Within DFT (r2SCAN), tetragonal EuPt2Si2 (space group I4/mmm) is found to have a magnetic moment of 0.00 Bohr magnetons per atom.